Simulation summary

compound & symmetry & case & method & remark & result & measured \\
\hline
tetragonal Ta$_{2}$Sb & #129 & - & r2SCAN+D4 & - & ΔH$_{f}$ -0.12 eV/atom & - \\
trigonal Ag$_{2}$YLu$_{4}$Na$_{3}$O$_{10}$ & #164 & - & DFT-r2SCAN & - & volumetric mass density 7.17 g/cc; energy above the convex hull of competing phases 14 meV/atom; cohesive energy 5.73 eV/atom & - \\
orthorhombic Al$_{2}$Au$_{3}$Cu & #31 & - & DFT-r2SCAN & - & mean atomic volume 15.4 Å3/atom & - \\
monoclinic Ca$_{3}$Sr$_{2}$Si$_{2}$N$_{6}$ & #12 & - & an estimate of Ce³⁺'s light (r2SCAN+U ΔSCF and a learned potential's force constants, scaled to measurement) & in a strongly distorted host & estimated Ce³⁺ 5d→4f emission energy 1.64 eV & - \\
rhombohedral Pd$_{3}$Ba$_{2}$Ge & #166 & - & DFT-r2SCAN & - & volumetric mass density 8.36 g/cc; energy above the convex hull of competing phases 146 meV/atom; cohesive energy 3.96 eV/atom; density of states at the Fermi level 0.64 per eV per atom & - \\
orthorhombic ZrYGe$_{2}$ & #38 & - & r2SCAN+rVV10 & - & incompressibility 107 GPa & - \\
(0001)-oriented hexagonal Rh$_{3}$Nb surface & #194 & - & DFT-r2SCAN & - & E$_{vac}$ − E$_{F}$ 4.97 eV & - \\
MoO(OH) & I4/m & - & r2SCAN+U & - & weighted surface energy of the Wulff shape 0.65 J/m^2; percentage of total facet area from the dominant form in the equilibrium morphology 70 %; equilibrium crystal shape (ECS) flatness 1; elongation of the Wulff shape 1.92; ECS sphericity 0.83; ΔE$_{f}$ (5 nm particle) -1.474 eV/atom & - \\
orthorhombic GaAu$_{2}$Sc & #38 & - & DFT-r2SCAN & - & magnetic moment 0.00 μB/atom & - \\
hexagonal Ta$_{3}$B$_{2}$C$_{2}$ & #194 & - & DFT-r2SCAN & - & mean atomic volume 10.2 Å3/atom & - \\
hexagonal Hf$_{3}$ScN$_{4}$ & #194 & - & DFT-r2SCAN & - & elongation of the Wulff shape 1.33; equilibrium crystal shape (ECS) flatness 1; percentage of total facet area from the dominant form in the equilibrium morphology 34 %; weighted surface energy of the Wulff shape 2.14 J/m^2; ΔE$_{f}$ (5 nm particle) -1.813 eV/atom; ECS sphericity 0.94 & - \\
(110)-oriented orthorhombic SnIr$_{2}$Sb$_{4}$Te surface & #58 & - & DFT-r2SCAN & may be polar & surface energy per unit area 1.06 J/m^2 & - \\
Nb2Fe9Ni3P7 & P-6 & (12-31) surface & RPBE & - & RPBE-calculated hydrogen adsorption energy ΔE_H* -0.77 eV; adsorption energy of OH calculated with the RPBE functional -0.81 eV; ΔE(*H) − ΔE(*OH) (GGA-RPBE) 0.03 eV & - \\
monoclinic SnO$_{2}$ & #14 & - & r2SCAN+rVV10 & - & volumetric mass density 7.04 g/cc; energy above the convex hull of competing phases 13 meV/atom; cohesive energy 4.99 eV/atom & SnO2 (P42/mnm): cohesive energy = 330 kcal/mol (atomization energy per formula unit); SnO2 (cassiterite, P42/mnm): density = 6.99 g/cm³ (pure material) \\
trigonal In$_{3}$Te$_{2}$ & #164 & - & RPBE & on (0001) & potential of zero charge (RPBE) -0.04 V; RPBE electric double-layer capacitance 13.0 μF/cm² & - \\
trigonal Zr$_{6}$O & #162 & - & DFT-r2SCAN & - & magnetic moment 0.00 μB/atom & - \\
tetragonal TiPb$_{2}$O$_{4}$ & #135 & - & DFT-r2SCAN & - & ΔH$_{f}$ -2.15 eV/atom & - \\
monoclinic HgSr$_{2}$TeO$_{6}$ & #14 & - & DFT-HSE06 & - & theoretical E$_{g}$^dir 2.89 eV; theoretical band gap in the presence of spin-orbit coupling 2.78 eV & - \\
cubic Co$_{2}$MnNb & #225 & - & r2SCAN, Reuss's bound at 300 K & - & r2SCAN-calculated K$_{Reuss}$ at 300 K 181.3 GPa & - \\
Re2FeNi12Rh8B6 & Fm-3m & - & DFT-r2SCAN & - & shear modulus G 84 GPa; Young's modulus of elasticity 227 GPa & - \\
Ca3CdSe4 & Pm-3m & (310) surface & r2SCAN+rVV10 & - & surface energy per unit area 0.68 J/m^2 & - \\
cubic W$_{3}$PbCs$_{2}$O$_{12}$ & #212 & - & DFT-r2SCAN & - & magnetic moment 0.00 μB/atom & - \\
Na26Li2Mg24RhBi25 & P4 & - & r2SCAN+rVV10 & - & incompressibility 27 GPa & - \\
orthorhombic AlIn$_{2}$Mg$_{3}$P$_{3}$Se$_{2}$S & #26 & - & DFT-HSE06 & or more & largest principal hole effective mass (HSE06) 50 mₑ & - \\